Simulation summary

At the DFT-PBEsol level, a (10-10) slab of Cr1 Ge1 Ta1 (~12 Å thick, indexed on the ordered crystal's axes, outermost Ta replaced by Nb) shows a density of states within about 0.2 eV of the Fermi energy of 0.617 states/eV per atom, a spin polarization around the Fermi energy of -15.98 % and a maximum spin magnetic moment on a single atom of 2.088 μB.

According to DFT-HSE06, the (110) surface of Sc2HfIn (space group P4/mmm) (6.9 Å film) has a density of states within about 0.2 eV of the Fermi energy of 0.872 states/eV per atom.

At the DFT-r2SCAN level, the (010) face of Fe7 Mn1 (space group Cmmm) (d_slab = 5.9 Å) (remark: doubtful: the cell isn't fully relaxed) shows a density of states within about 0.2 eV of the Fermi energy of 0.955 states/eV per atom, a spin polarization around the Fermi energy of -63.21 % and a maximum spin magnetic moment on a single atom of 3.795 μB.

According to SOGGA, Ag5 Pd4 (space group I4/mmm) has a density of states within about 0.2 eV of the Fermi energy of 0.458 states/eV per atom.

According to DFT-HSE06, the (100) face of Ge1 Rh1 Ru1 Ta1 (space group I-4m2) (d_slab = 6.0 Å) has a density of states within about 0.2 eV of the Fermi energy of 0.557 states/eV per atom.

At the HISS level, the (001) face of Ca1 Cu2 In1 (space group Pmma) (d_slab = 21.5 Å) shows a density of states within about 0.2 eV of the Fermi energy of 0.367 states/eV per atom.

According to r²SCAN+SOC, Ag5 Pt1 (space group P-62m) has a density of states within about 0.2 eV of the Fermi energy of 0.283 states/eV per atom.

According to DFT-HSE06, the (110) face of Ga3 Mn2 (space group P4/m) (d_slab = 8.5 Å) (remark: doubtful) has a density of states within about 0.2 eV of the Fermi energy of 0.336 states/eV per atom and a spin polarization around the Fermi energy of -6.63 %.

At the DFT-r2SCAN level, Al1 Fe2 Zn1 (space group I-4m2) shows a density of states within about 0.2 eV of the Fermi energy of 0.532 states/eV per atom, a mean Fermi speed of 4.483 10⁵ m/s, a spin polarization around the Fermi energy of -50.07 % and a maximum spin magnetic moment on a single atom of 2.681 μB.

At the r²SCAN+rVV10 level, the (110) face of Ag1 Cu5 Zn4 (space group P4/mmm) (d_slab = 6.2 Å) (remark: doubtful: the cells may differ in a second way, such as a distortion that only some of them made, so their differences needn't come from the stated change) shows a density of states within about 0.2 eV of the Fermi energy of 0.305 states/eV per atom.

According to SOGGA, the (100) face of Sc1 Si1 Zr1 (space group P4/nmm) (d_slab = 8.0 Å) has a density of states within about 0.2 eV of the Fermi energy of 1.027 states/eV per atom.

At the DFT-PBEsol level, the (100) face of Ge1 S3 Sc4 (space group I4/mmm) (d_slab = 5.2 Å) (remark: doubtful) shows a density of states within about 0.2 eV of the Fermi energy of 0.448 states/eV per atom.

At the r²SCAN+SOC level, the (010) face of Ag1 Au2 Ca2 In3 Y1 (space group Amm2) (d_slab = 20.3 Å) (remark: doubtful) shows a density of states within about 0.2 eV of the Fermi energy of 0.516 states/eV per atom.

At the DFT-HSE06 level, the (100) face of Ge1 V5 (space group Cmmm) (d_slab = 10.3 Å) shows a density of states within about 0.2 eV of the Fermi energy of 0.554 states/eV per atom.

At the DFT-PBEsol level, the (110) surface of Au2Cu3 (space group Immm) (8.6 Å film) shows a density of states within about 0.2 eV of the Fermi energy of 0.327 states/eV per atom.

At the r²SCAN+SOC level, the (110) face of C4 Nb1 Ta1 Ti2 (space group P4mm) (d_slab = 8.8 Å) shows a density of states within about 0.2 eV of the Fermi energy of 0.201 states/eV per atom.

At the HLE17 level, a (010) film of Y2GeAs (about 11 Å thick (on the ordered crystal's own axes), with Lu for the outermost Y) (remark: doubtful: the run may have ended in a false, metastable or unconverged electronic or spin state) shows a density of states within about 0.2 eV of the Fermi energy of 0.397 states/eV per atom.

At the HSEsol level, the (001) face of Ga1 Ni1 Yb1 (space group Pnma) (d_slab = 7.3 Å) (remark: doubtful) shows a density of states within about 0.2 eV of the Fermi energy of 0.485 states/eV per atom.

According to DFT-PBEsol, the (11-20) face of ordered ScSe0.5S0.5 (space group R3m) (d_slab = 9.1 Å) has a density of states within about 0.2 eV of the Fermi energy of 0.639 states/eV per atom.

At the DFT-PBEsol level, the (001) face of Mo1 Nb1 Si1 (space group Pnma) (d_slab = 12.0 Å) shows a density of states within about 0.2 eV of the Fermi energy of 0.832 states/eV per atom.

According to DFT-HSE06, a (0001) slab of Co3 Ge2 Zn2 (~13 Å thick, indexed on the ordered crystal's axes, outermost Zn replaced by Ag) has a density of states within about 0.2 eV of the Fermi energy of 0.428 states/eV per atom.

At the DFT (LDA) level, the (110) face of ordered Hf0.5Zr1.5Au (space group P4mm) (d_slab = 6.9 Å) shows a density of states within about 0.2 eV of the Fermi energy of 1.557 states/eV per atom.

According to DFT-PBEsol, the (11-20) face of Ag1 Ba1 Zn2 (space group R-3m) (d_slab = 6.7 Å) has a density of states within about 0.2 eV of the Fermi energy of 0.679 states/eV per atom.

According to BEEF-vdW, the (010) surface of Hf3TaNb2C6 (space group C2/m) (9.6 Å film) has a density of states within about 0.2 eV of the Fermi energy of 0.361 states/eV per atom.